Computed values

Crystal  Symmetry  Theory  Result
Te4O9  R-3  Boltzmann equation in r2SCAN+rVV10  fractional contribution of intermode tunnelling to κph at T = 300 K from the phonon Boltzmann equation in r2SCAN 13.00 %; κL,max/κL,min (r2SCAN+vdW, 300 K) 2.94; worst-direction phonon thermal conductivity kph at 300 K (Boltzmann transport, r2SCAN) 1.15 W/m-K; r2SCAN+vdW average phonon linewidth-to-frequency ratio at 300 K 1.9 %; lattice thermal conductivity (κxx + κyy + κzz)/3 at 300 K (r2SCAN, BTE) 2.65 W/m-K
tetragonal Ag2 Be1 Sn1 Te4  I-4  HSE06, with r2SCAN's spin-orbit correction  calculated bandgap of the photodiode absorber 0.93 eV
Sc3Al5O12  Ia-3d  DFT-r2SCAN  energy separation to the next conduction band at the CBM 0.20 eV; smallest separation ΔE_min to the next band for near-edge hole states 0.00 eV; minimum eigenvalue of the hole effective-mass tensor 4.11 m_0; effective hole mass mh* along the direction of largest mass 4.11 m_0; splitting between the spin-up and spin-down valence band maxima 0.00 eV; energy separation between the highest and second-highest valence bands at the VBM k-point 0.00 eV
tetragonal In2 Mg1 Sb4 Sn1  I-42m  r2SCAN, on the structure from HSEsol, of the electrons alone, at long wavelengths  index of refraction computed with r²SCAN 3.585; optical birefringence from the r2SCAN functional 0.056